DFT results

rhombohedral BaBiO3 (space group R-3), Ta substituting for Ba, 1 in 8 by HSE06 (remark: doubtful: it includes the strain energy of another functional's geometry) => substitution energy E<sub>sub</sub> -1.2 eV
Ca1 Fe4 La3 O12 (space group Pm), La<sub>Fe</sub>[0] (site 2 of 2), 40-site supercell by r2SCAN => DOS within ~0.4 eV of E<sub>F</sub> 0.153 states/eV per atom, spin polarisation near the Fermi level 11.81 %, cell spin magnetic moment 30.89 μ_B, largest local magnetic moment (spin contribution) 3.887 μ_B
Fe1 Pt2 Zr5 (space group Pbam), (100) surface plane, film thickness 3.6 Å by HSE06 => DOS within ~0.2 eV of E<sub>F</sub> 0.516 states/eV per atom
D022 niobium trialuminide (space group I4/mmm), vanadium atom occupying an Al lattice site (site 2 of 2), sublattice concentration 1/27 by r2SCAN => substitution energy E<sub>sub</sub> 1.5 eV
Al1 Cu1 Pt1, (110) film, ~8 Å thick by HSE06 => work function Φ 4.4 eV
molybdenum mononitride (space group P31c), Pt<sub>Mo</sub> (site 1 of 2), sublattice concentration 1/24 by r²SCAN+SOC => DOS within ~0.4 eV of E<sub>F</sub> 0.357 states/eV per atom
delafossite silver indium oxide by OFR2 => m<sub>e</sub>* 0.29 m0
ordered ScTe<sub>0.5</sub>Se<sub>0.5</sub> (space group R-3m) by PBEsol => DOS within ~0.4 eV of E<sub>F</sub> 0.562 states/eV per atom
Cl2 H2 Mg1 O1 (space group Pnma), (100) surface plane, film thickness 4.4 Å by HSE06 => electron affinity χ 2.1 eV
HfSSe, sheet by PBEsol => electron affinity χ 5.2 eV
C2 In1 Nb4 Si1 (space group P-6m2), Si<sub>In</sub>[0], 32-site supercell by HISS => DOS within ~0.4 eV of E<sub>F</sub> 0.333 states/eV per atom
ordered Mg<sub>2.5</sub>Zn<sub>0.5</sub>Ga<sub>2</sub> (space group P4/mmm), V<sub>Zn</sub>[0], 40-atom host supercell, chemical potentials taken from the elemental phases by r2SCAN (remark: doubtful) => formation enthalpy 0.3 eV